Simulation summary

Compound, Symmetry, Functional, Transverse acoustic velocity vT in polycrystalline form [km s⁻¹], Debye temperature from elastic constants [K]
ordered Hf0.25Zr1.75O, No. 8, r²SCAN, 3.689, 485.4
InAl5As6, No. 157, GFN1-xTB (tight binding), 2.187, 260.5